Simulation summary

When Fd-3m LuRh2(100)/P6/mmm YB2(10-11) is calculated with r2SCAN+rVV10, the work of separation W_sep is 3.65 J/m², the d_min (film–substrate) is 1.99 Å and the junction contact potential is 1.15 eV. When P4/nmm HfSiS(001)/I-42d AgGaS2(103) is calculated with r2SCAN+rVV10 (remark: this method failed a lab check: work of separation), the work of separation W_sep is 0.37 J/m². We ran r2SCAN+rVV10 on Fm-3m Pt(100) on I-4 InPS4(100) (remark: this method failed a lab check: work of separation) and found that its work of separation W_sep is 2.04 J/m². When the TiN(001)–baddeleyite-type HfO2(−111) interface is calculated with r2SCAN+rVV10 (remark: this method failed a lab check: a work of adhesion's change between two substrates), the work of separation W_sep is 1.47 J/m², the work of adhesion (lesser of the work of separation and twice the metal surface energy) is 1.47 J/m² and the Young's contact angle is 100 deg. We ran r2SCAN+rVV10 on F-43m CdSe(100) on Pnnm RuAs2(101) and found that its work of separation W_sep is 1.24 J/m², its d_min (film–substrate) is 2.39 Å and its interface dipole Δ is 1.08 eV. When I4_1/a CaMoO4(112)/F-43m BeS(110) is calculated with r2SCAN+rVV10, the work of separation W_sep is 0.67 J/m², the d_min (film–substrate) is 1.57 Å and the interface dipole Δ is -1.10 eV. We ran r2SCAN+rVV10 on P-4m2 AlInP2(112) [zincblende (110)] on I-42d ZnSnP2(110), fit 2 and found that its ideal work of separation is 1.92 J/m², its closest approach of atoms across the junction is 2.35 Å and its interface dipole Δ is -0.10 eV. When Fm-3m SrTe(100)/P-4m2 InGaSb2(100) [zincblende (110)] is calculated with r2SCAN+rVV10, the work of separation W_sep is 0.30 J/m², the d_min (film–substrate) is 3.18 Å and the interface dipole Δ is -0.69 eV. We ran r2SCAN+rVV10 on the Cu(001)–B-ended HfB2(0001) interface and found that its work of separation W_sep is 4.07 J/m², its work of adhesion (lesser of the work of separation and twice the metal surface energy) is 4.04 J/m², its Young's contact angle is 0 deg and its film–substrate separation is 1.81 Å. We ran r2SCAN+rVV10 on Pm-3m TlCl(110)/P2_1/c Sr2B2O5(001) and found that its work of separation W_sep is 0.83 J/m², its d_min (film–substrate) is 2.65 Å and its interface dipole Δ is 1.10 eV. When Cmcm ZrSi2(010)/Fm-3m Ag(100) is calculated with r2SCAN+rVV10, the work of separation W_sep is 2.28 J/m², the d_min (film–substrate) is 2.50 Å and the junction contact potential is -0.05 eV. We ran r2SCAN+rVV10 on Amm2 BaTiO3(010)/P-3m1 SrMg2As2(0001) and found that its work of separation W_sep is 0.96 J/m², its d_min (film–substrate) is 1.95 Å and its interface dipole Δ is -0.27 eV.